With DFT-PBEsol, we obtain for LiRbGeF6 in P312 a formation energy per atom of -2.8 eV atom⁻¹.
With DFT-PBEsol, we obtain for a sheet of BiOI (+0.75% biaxial strain in its plane) a theoretical lowest direct bandgap of 1.884 eV.
With PET-OMat-S (machine-learned potential), we obtain for Ag6AuZnSc4 in I4mm a lowest optical-branch frequency at the BZ center (negative for an imaginary mode) of 45.84 cm⁻¹.
Calculations on RhMgCa2O6 in R-3 (-3.6% (0001) biaxial strain) with DFT (r2SCAN) (remark: not the ground state) yield a net spin moment of 0.3 μ_B/atom.
Calculations on NaLaZr2O6 in P4/mmm with MACE-MPA-0 (machine-learned potential) (remark: without LO-TO splitting) yield a highest optical phonon frequency at Γ of 772 cm⁻¹.
With r²SCAN+rVV10, we obtain for ordered Cs1.5Rb0.5Se in P-4m2 a hole effective mass mh* harmonically averaged over directions of 2.010 m₀.
Calculations on GaCuNi2 in P4/mmm with SCAN+rVV10 (remark: doubtful) yield an average Fermi velocity of 3.694 10⁵ m/s.
With DFT-PBEsol, we obtain for Ce2Li2O2TeS in Imma a highest spin moment of any atom of 0.918 μB.